[rev-vdW-DF2 + harmonic transition-state theory] outward hopping of atomic N at the Mo(111) facet, 9.7 nitrogen adatoms per square nanometer (5 per cell), all left on the surface but the most weakly bound, which reaches its best buried site no deeper than 2.15 Å from its best site 2.15 to 4.3 Å down (remark: not checked against measurements; the layer reconstructs the surface, and other reconstructions may be lower; a whole plane shifted sideways, so it may depend on the slab's size; the saddle leads to a state with another adatom moved): lg(k/s⁻¹) at 200 °C = 2.8, lg(k/s⁻¹) at 300 °C = 4.6, lg(k/s⁻¹) at 400 °C = 5.9
[r2SCAN+rVV10 + harmonic transition-state theory on rescaled rev-vdW-DF2 geometries and vibrations] inward diffusion of Cl at the Mo/Si-terminated tetragonal MoSi2(110) surface, 1.9 Cl atoms/nm², from its most stable site on the surface to that 2.15 to 4.3 Å deep (remark: not checked against measurements; a lower route may have been missed; the saddle leads to a state with a displaced host atom): lg(k/s⁻¹) at 200 °C = -98.5, lg(k/s⁻¹) at 300 °C = -79.3, lg(k/s⁻¹) at 400 °C = -65.8
[rev-vdW-DF2 + harmonic transition-state theory] near-surface outward diffusion of atomic H in the Si-terminated ZrSi₂(021) slab, axes c < a < b, 1.6 H atoms/nm², from its most stable site up to 2.58 Å deep to that on the surface, no tunneling (remark: not checked against measurements; almost no barrier, so only a formal rate): lg(k/s⁻¹) at 200 °C = 12.9, lg(k/s⁻¹) at 300 °C = 13.0, lg(k/s⁻¹) at 400 °C = 13.0
[transition-state theory on r2SCAN+rVV10] amorphous Si₄₂C₁₀O₆₄ cell representing H-free SiOC with 9 at.% C, reaction Si-C + HCl → Si-Cl + H-C of one molecule with one Si-C bond, at a representative 1.89 Å Si–C bond, with the attacked Si coordinated by 3 O and 1 C, and the leaving C by 4 Si at 107°, 114° and 117° to that bond (remark: not checked against measurements; the glass is a bond-switching model; may be several orders of magnitude too high; rough, as the saddle's unstable mode wasn't resolved; no tunnelling or back reaction): intrinsic rate constant at 25 °C with the molecule in place at the bond (log10 of the value in s⁻¹) = -17.1, log10 of the number of reactions per bond per second at 25 °C when equilibrated with the gas at 1 bar = -41.6
[r2SCAN+rVV10 + harmonic transition-state theory on rescaled rev-vdW-DF2 geometries and vibrations] outward diffusion of O at the Si/Ti-terminated C54-TiSi₂(131) surface, axes a < b < c, 1.4 O atoms/nm², from the most stable site at most 2.15 Å below the surface to the most stable surface site (remark: not checked against measurements; run without spin, though it may be magnetic): lg(k/s⁻¹) at 200 °C = 11.5, lg(k/s⁻¹) at 300 °C = 11.8, lg(k/s⁻¹) at 400 °C = 11.9
[transition-state theory on r2SCAN+rVV10] amorphous GeSe, reaction Ge-Se + HF → Ge-F + H-Se of one molecule with one Ge-Se bond, at one 2.4 Å bond picked for a low product, with the attacked Ge bonded to 4 Se, and the leaving Se to 2 Ge at an angle of 94° to the bond (remark: not checked against measurements; a learned potential made the glass; other bonds change too; may be several orders of magnitude too high; no tunnelling or back reaction): intrinsic rate constant at 25 °C with the molecule in place at the bond (log10 of the value in s⁻¹) = 0.2, log10 of the number of reactions per bond per second at 25 °C when equilibrated with the gas at 1 bar = -3.7
[transition-state theory on r2SCAN+rVV10] vitreous Ta₃N₅, reaction Ta-N + HBr → Ta-Br + H-N of one molecule with one Ta-N bond, attack at the Ta of one TaN6 unit, on a typical 2.12 Å bond whose leaving N is shared by 4 Ta at 88°, 99° and 171° to it (remark: not checked against measurements; a learned potential made the glass; other bonds change too; the search is unsure in glasses with a metal; leaves out any barrier to the bond's final parting; no tunnelling or back reaction): intrinsic rate constant at 400 °C with the molecule in place at the bond (log10 of the value in s⁻¹) = 11.4, log10 of the number of reactions per bond per second at 400 °C when equilibrated with the gas at 1 bar = -26.9, intrinsic rate constant at 900 °C with the molecule in place at the bond (log10 of the value in s⁻¹) = 12.2, log10 of the number of reactions per bond per second at 900 °C when equilibrated with the gas at 1 bar = -13.4
[r2SCAN+rVV10 + harmonic transition-state theory on rescaled rev-vdW-DF2 geometries and vibrations] outward hopping of atomic H at the Rh(100) facet, H overlayer of 15.5 nm⁻² (9/cell), least-bound adatom moving from its lowest-energy site at 2.15–4.3 Å depth to its lowest-energy site at ≤ 2.15 Å, the rest remaining on the surface, no tunnelling correction (remark: not checked against measurements): lg(k/s⁻¹) at 200 °C = 7.0, lg(k/s⁻¹) at 300 °C = 8.0, lg(k/s⁻¹) at 400 °C = 8.7
[BEEF-vdW + harmonic transition-state theory on rescaled rev-vdW-DF2 geometries and vibrations] outward N diffusion at the (0001) surface of ferromagnetic Co, 10.5 nitrogen adatoms per square nanometer (5 per cell), all left on the surface but the most weakly bound, which reaches its best buried site no deeper than 2.15 Å from its best site 2.15 to 4.3 Å down (remark: not checked against measurements): lg(k/s⁻¹) at 200 °C = 0.1, lg(k/s⁻¹) at 300 °C = 2.3, lg(k/s⁻¹) at 400 °C = 3.9
[BEEF-vdW + harmonic transition-state theory on rescaled rev-vdW-DF2 geometries and vibrations] outward migration of nitrogen at the Al/Rh-terminated (110) surface of RhAl, N coverage 1.3 nm⁻², lowest-energy subsurface site (depth ≤ 2.15 Å) → lowest-energy adsorption site (remark: not checked against measurements): lg(k/s⁻¹) at 200 °C = 10.4, lg(k/s⁻¹) at 300 °C = 10.8, lg(k/s⁻¹) at 400 °C = 11.2
[r2SCAN+rVV10 + harmonic transition-state theory on rescaled rev-vdW-DF2 geometries and vibrations] N penetration into W(110), N coverage 10.5 nm⁻² (6 per cell), least strongly bound atom, lowest-energy adsorption site → lowest-energy subsurface site (depth ≤ 2.15 Å), others stay on the surface (remark: not checked against measurements; the saddle leads to a state with another adatom moved): lg(k/s⁻¹) at 200 °C = -7.8, lg(k/s⁻¹) at 300 °C = -4.2, lg(k/s⁻¹) at 400 °C = -1.7
[transition-state theory on r2SCAN+rVV10] vitreous GeSe₂, reaction Se-Se + H2S → Se-SH + H-Se of one molecule with one Se-Se bond, one 2.34 Å Se–Se bond picked for a low transition state, attacked Se bonded to 1 Se and 1 Ge, leaving Se bonded to 1 Se and 1 Ge at 102° to the bond (remark: not checked against measurements; a learned potential made the glass; other bonds change too; may be several orders of magnitude too high; no tunnelling or back reaction): intrinsic rate constant at 25 °C with the molecule in place at the bond (log10 of the value in s⁻¹) = -13.3, log10 of the number of reactions per bond per second at 25 °C when equilibrated with the gas at 1 bar = -17.6